First-principles data

Crystal & System & Method & Remark & Result \\
\hline
non-defect Si-O bond near the interface of a-SiO₂ covered by a-Hf₀.₅Zr₀.₅O₂ & 1.5 Å into the amorphous SiO2 from interface 1, total charge 0, reaction: Si-O + H2 → Si-H + H-O & r2SCAN+rVV10 & one path at one site in one model; not checked against measurements & relative energy of the initial state (zero: separated neutral site and H₂ gas molecule) 0.48 eV; saddle-point energy relative to the neutral site and H₂ at infinite separation 1.23 eV; E_FS − E(site⁰) − E(H₂, gas) 0.40 eV \\
an O vacancy near the interface of monoclinic HfO2(001) on amorphous SiO2 & 0.8 Å into the monoclinic HfO2 from interface 2, total charge 0, reaction: among the atoms of the O vacancy + H2, a step that forms Hf-H & HISS & one path at one site in one model; the start was held apart, and is no minimum; not checked against measurements & relative energy of the initial state (zero: separated neutral site and H₂ gas molecule) -0.50 eV \\